Calculations on Lu2SrS4 (Pnma) with HSE06 yield a calculated minimum vertical gap between the valence and conduction bands of 2.66 eV and a calculated SOC-corrected band gap of 2.64 eV.
With HSE06, we obtain for copper(I) selenide (P42_12) a calculated minimum vertical gap between the valence and conduction bands of 0.37 eV. As measured, Cu2Se (fluorite, Fm-3m) has a band gap of 1.2 eV (300 K, direct, uncertain).
With HSE06, we obtain for CaMgO2 (Pnma) a calculated minimum vertical gap between the valence and conduction bands of 4.98 eV.
Calculations on Sn3Li2O7 (P-1) with HSE06 yield a calculated minimum vertical gap between the valence and conduction bands of 4.03 eV.
With HSE06, we obtain for BeMgCsClF4 (R3m) a calculated minimum vertical gap between the valence and conduction bands of 7.11 eV and a theoretical density of 3.56 g/cc.
Calculations on Zr2InTl3O10 (Pmc2_1) with HSE06 yield a calculated minimum vertical gap between the valence and conduction bands of 1.86 eV and a calculated SOC-corrected band gap of 1.69 eV.
With HSE06, we obtain for Cu2ZnGeO4 (P2/c) a calculated minimum vertical gap between the valence and conduction bands of 2.26 eV, a calculated SOC-corrected band gap of 2.13 eV, a theoretical density of 6.13 g/cc and a decomposition energy ΔE_d (compound minus competing phases) of 27 meV atom⁻¹.
Calculations on Ca2SrGeI2 (Fddd) with HSE06 yield a calculated minimum vertical gap between the valence and conduction bands of 1.26 eV.
With HSEsol, we obtain for Ca3HgO6 (C2) a calculated minimum vertical gap between the valence and conduction bands of 2.92 eV, a calculated SOC-corrected band gap of 2.89 eV, a theoretical density of 4.83 g/cc and a decomposition energy ΔE_d (compound minus competing phases) of 12 meV atom⁻¹.
Calculations on PbPtSnO6 (P42nm) with HSE06 yield a calculated minimum vertical gap between the valence and conduction bands of 2.10 eV and a calculated SOC-corrected band gap of 1.93 eV.
Calculations on Be3SeS2 (Cmc2_1) with HSE06 yield a calculated minimum vertical gap between the valence and conduction bands of 4.40 eV, a theoretical density of 3.10 g/cc and a decomposition energy ΔE_d (compound minus competing phases) of 15 meV atom⁻¹.
Calculations on Al3ScN4 (Cm) with HSE06 yield a calculated minimum vertical gap between the valence and conduction bands of 5.09 eV.
Calculations on Cd3HgSe4 (P-43m) with HSE06 yield a calculated minimum vertical gap between the valence and conduction bands of 1.06 eV and a calculated SOC-corrected band gap of 0.93 eV.
With HSE06, we obtain for HfTl2O3 (Pnma) a calculated minimum vertical gap between the valence and conduction bands of 1.93 eV and a calculated SOC-corrected band gap of 1.80 eV.
With HSE06, we obtain for Mg7Zn8AlOF31 (Cm) a calculated minimum vertical gap between the valence and conduction bands of 4.95 eV.
With HSE06, we obtain for W2Tl2O7 (P2_1/c) a calculated minimum vertical gap between the valence and conduction bands of 3.23 eV and a calculated SOC-corrected band gap of 2.96 eV.
Calculations on FeMg11GdSi11O36 (P1) with HSE06 yield a calculated minimum vertical gap between the valence and conduction bands of 3.64 eV.
With r²SCAN, we obtain for ZnCN2 (P42/mmc) (no spin) a calculated minimum vertical gap between the valence and conduction bands of 3.18 eV.
With r²SCAN, we obtain for Ga4BaO7 (P312) a calculated minimum vertical gap between the valence and conduction bands of 3.87 eV.
With HSE06, we obtain for MgAl2GeP4 (Pc) a calculated minimum vertical gap between the valence and conduction bands of 2.11 eV and a calculated SOC-corrected band gap of 1.87 eV.
Calculations on Cs7GeAs7S15 (P1) with HSE06 yield a calculated minimum vertical gap between the valence and conduction bands of 2.84 eV.
Calculations on AlFe3Ta2Sb (Pnma) with HSE06 yield a calculated minimum vertical gap between the valence and conduction bands of 1.40 eV and a calculated SOC-corrected band gap of 1.31 eV.
Calculations on Y3InSe6 (Pnnm) with HSE06 yield a calculated minimum vertical gap between the valence and conduction bands of 1.45 eV and a calculated SOC-corrected band gap of 1.42 eV.
Calculations on V2NbBi3O12 (P-4) with r²SCAN yield a calculated minimum vertical gap between the valence and conduction bands of 2.77 eV.